First-principles data

Within RPBE//rev-vdW-DF2, the reaction Rh(CH2CHCHCH2)(Cp)* → Rh(CH2CHCCH2)(Cp)* + H* on Rh(111) precovered with 1.9 (Cp) per nm² (1.57 nm² cell) (remark: DFT didn't follow the whole path; it binds differently on the clean surface) is found to have a transition-state energy relative to that on the clean surface, both referenced to the gas phase of 2.31 eV.